Calculated properties

[DFT-PBEsol] SrMgO4 [C2]: bulk modulus = 102 GPa
[DFT (LDA)] Ni2CdBr6 [No. 162]: bulk modulus = 32 GPa
[PET-MAD-S 1.6 (machine-learned potential)] CaAlF6 [Fm-3m]: bulk modulus = 65 GPa
[PET-OMat-S (machine-learned potential)] SnW3Nb2 [No. 65]: bulk modulus = 208 GPa
[EAM (force field)] Ni3Fe7 [No. 12]: bulk modulus = 187 GPa
[DFT-r2SCAN] Ni2AuAgSn4 [P2/m]: bulk modulus = 101 GPa
[MACE-MPA-0 (machine-learned potential)] Pb2ZnBeAs4 [No. 121]: bulk modulus = 59 GPa
[PET-MAD-S 1.6 (machine-learned potential)] AlPd6Hf [No. 38]: bulk modulus = 160 GPa